[rigid-ion Morse (force field)] ordered Mg0.5Zn0.5Sn0.5Ge0.5O3 [R3, rhombohedral]: elastic Debye temperature = 534.8 K
[PBE] ordered Na0.5Li0.5H2OCl [Cmcm, orthorhombic]: elastic Debye temperature = 361.9 K
[PBEsol] Ti2N2O [Cmc2_1, orthorhombic]: elastic Debye temperature = 415.1 K
[PET-OMat-S (machine-learned potential)] Cd4Hg2SeS5 [P3m1, trigonal]: elastic Debye temperature = 193.4 K
[LDA] K2BiSbO6 [R3, rhombohedral]: elastic Debye temperature = 322.8 K
[PET-OMat-S (machine-learned potential)] CsLi2AuS2 [C2/m, monoclinic]: elastic Debye temperature = 129.4 K
[SevenNet-0 (machine-learned potential)] La2TaSbO8 [Cm]: elastic Debye temperature = 404.0 K
[EAM (force field)] CoNi3Ag4Cu8 [P3m1, trigonal]: elastic Debye temperature = 257.6 K
[PET-MAD-S 1.6 (machine-learned potential)] Hf2Zr3SiCN3 [Imm2, orthorhombic]: elastic Debye temperature = 527.2 K
[PBE+D3(BJ)] ordered InSb0.25As0.25P0.5 [P-42m, tetragonal] (remark: doubtful): elastic Debye temperature = 218.0 K
[SevenNet-0 (machine-learned potential)] CoNi3Pd4 [R-3m, rhombohedral]: elastic Debye temperature = 316.6 K
[PET-MAD-S 1.6 (machine-learned potential)] SnSi2CGe2 [Imm2, orthorhombic]: elastic Debye temperature = 439.1 K
[PBEsol] Cu3Ni [Pm-3m, cubic]: elastic Debye temperature = 383.0 K
[PET-MAD-S 1.6 (machine-learned potential)] ordered Cd0.25Hg0.75Se0.125S0.125Te0.75 [R3m, rhombohedral]: elastic Debye temperature = 133.1 K
[r2SCAN] MgZnO2 [P4/mmm]: elastic Debye temperature = 687.8 K
[PET-MAD-S 1.6 (machine-learned potential)] ordered Si3.5GeSn1.5C [Cm, monoclinic]: elastic Debye temperature = 415.1 K
[PET-OMat-S (machine-learned potential)] BaMg2PbSb [Pmm2, orthorhombic]: elastic Debye temperature = 177.6 K
[PET-OMAD-S (machine-learned potential)] GaAl2B5N8 [Pm, monoclinic]: elastic Debye temperature = 1109 K
[PET-OMAD-S (machine-learned potential)] Al5GaN6 [C2/m, monoclinic]: elastic Debye temperature = 1043 K
[MACE-MPA-0 (machine-learned potential)] LaTeO [Cmce, orthorhombic]: elastic Debye temperature = 213.9 K
[CHGNet 0.3.0 (machine-learned potential)] AgCoAlO3 [Imm2, orthorhombic] (remark: not the ground state): elastic Debye temperature = 283.9 K
[SevenNet-0+D3(BJ) (machine-learned potential)] ordered Mg0.5Cd0.5Sn0.5Ge0.5O3 [R3, rhombohedral]: elastic Debye temperature = 454.6 K
[PET-OMat-S (machine-learned potential)] Co3Ag3Sn2 [Pmm2, orthorhombic]: elastic Debye temperature = 209.0 K
[PBE] Co3Au [Pm-3m, cubic]: elastic Debye temperature = 388.4 K
[optB88-vdW] ordered GeTe0.75Se0.25 [R3m, rhombohedral]: elastic Debye temperature = 218.2 K
[PET-OMat-S (machine-learned potential)] Pt3Te2Se2S2 [P1, triclinic]: elastic Debye temperature = 209.2 K
[PBEsol] ordered CuIn0.5Al0.5O2 [C2/m, monoclinic]: elastic Debye temperature = 438.0 K
[PBEsol] Co3Pd [Pm-3m]: elastic Debye temperature = 478.2 K
[rigid-ion Morse (force field)] ordered Sn0.25Ge0.25Si0.5O2 [P1, triclinic]: elastic Debye temperature = 277.1 K
[MACE-MPA-0 (machine-learned potential)] ordered In0.8Ga0.2Sb [Imm2, orthorhombic]: elastic Debye temperature = 190.1 K
[r2SCAN] zinc-blende Si0.5Ge0.5: elastic Debye temperature = 475.2 K
[PBEsol] NaTh3 [Pm-3m, cubic]: elastic Debye temperature = 160.3 K